Simulation summary

When the (111) surface plane of LiCa2Si3 in Fmmm is calculated with r²SCAN (remark: on (111), N next to Ca and Li, H to Ca, Li and Si), the adsorption energy ΔE_ads of NH3 dissociated into neighboring fragments, calculated with r2SCAN is -1.42 eV.
We ran r²SCAN on the (011) surface plane of Ca2HgGa in Pmc21 (remark: on the second side of (011), N next to Ca, H to Ga) and found that its adsorption energy ΔE_ads of NH3 dissociated into neighboring fragments, calculated with r2SCAN is -1.48 eV.
We ran r²SCAN on the (10-14) surface of HfTiC2 in R-3m (remark: on (10−14), N next to Hf, H to C) and found that its adsorption energy ΔE_ads of NH3 dissociated into neighboring fragments, calculated with r2SCAN is -0.58 eV.
When the (10-110) surface plane of Hf5C3N2 in R-3m is calculated with r²SCAN (remark: on (1 0 −1 10), N next to Hf, H to C), the adsorption energy ΔE_ads of NH3 dissociated into neighboring fragments, calculated with r2SCAN is -0.81 eV.